Q: What does HSE06 hybrid DFT give for Si vacancy in AgCuCdSiTe4 (I-4)?
A: The transition level ε(2-/3-) measured from the VBM is 1.11 eV and the transition level ε(2-/3-) measured down from the CBM is 0.05 eV.

Q: What does r2SCAN meta-GGA give for a neutral F monovacancy (V_F) in GaSr2BaO4F (I4/mcm) (F-rich regime)?
A: The unrelaxed formation energy E_f is 6.90 eV and the total moment difference (final − initial) is 1 μB.

Task: estimate the HSE06 hybrid DFT result for a Zr substitutional on Dy (Zr_Dy) in DyRbS2 (R-3m) (remark: further charges may be stable; 4f levels left out).
Answer: transition level ε(+/0) measured from the VBM 2.69 eV and transition level ε(+/0) measured down from the CBM 0.50 eV

Task: estimate the HSE06 hybrid DFT result for a complex of a N substitutional on O and an Al substitutional on Si (N_O–Al_Si) in hafnium silicate (HfSiO4) (I4_1/amd).
Answer: binding energy of the complex for Al_Si (q = -1) + N_O (q = +4) → (Al_Si–N_O) (q = +3) (energy cost of separating the pair) 4.05 eV, binding energy of the complex for Al_Si (q = -1) + N_O (q = 0) → (Al_Si–N_O) (q = -1) (energy cost of separating the pair) -0.26 eV and binding energy of the complex for Al_Si (q = -1) + N_O (q = -1) → (Al_Si–N_O) (q = -2) (energy cost of separating the pair) -1.03 eV